DFT results

Crystal  Space group  Method  Formation energy [eV per atom]  experiment
wulfenite (MoO4Pb)  I41/a, no. 88  vdW-DF-cx  -1.88  formation enthalpy = -1053.1 kJ/mol (tetragonal, 298 K)